Q: What does vdW-DF-cx give for Al6 Ta1 Ti1 (P4/mmm) (remark: doubtful: it includes the strain energy of another functional's geometry)?
A: The formation energy is -0.37 eV per atom.

Task: estimate the r²SCAN result for NbVBr6 (I4/mmm).
Answer: formation energy -1.05 eV per atom

Q: What does PET-OMAD-S+D3(BJ) (machine-learned potential) give for Au1 Na1 Se1 (F-43m)?
A: The formation energy is -0.36 eV per atom.

Task: estimate the SevenNet-0 (machine-learned potential) result for RbAuICl (R3m).
Answer: formation energy -1.07 eV per atom